First-principles data

Sc3 Se1 Te2 [I4/mmm], spin-orbit: if heavy by derived from Eliashberg theory (on r2SCAN's linear response, with PBEsol's spin-orbit correction) → thermodynamic critical field μ₀H_c(T = 0 K) 39 mT